Within vdW-DF-C09, tetragonal ZrSnSe<sub>2</sub>S<sub>2</sub> in P-4, No. 81 (+1.6% biaxial strain in the (110) plane) is found to have a volume of 27.9 Å³/atom. Within PET-OMat-S (machine-learned potential), tetragonal Mo<sub>4</sub>IrRhCo<sub>2</sub> in P4/mmm, No. 123 is found to have an E<sub>form</sub> of -0.09 eV atom⁻¹. rhombohedral ScCuOSe in R-3m, No. 166 was studied in r2SCAN, where its m<sub>e</sub>* equals 1.26 mₑ. Ir3Si4 in R-3m was studied in MACE-MPA-0 (machine-learned potential), where its E<sub>form</sub> equals -0.52 eV atom⁻¹.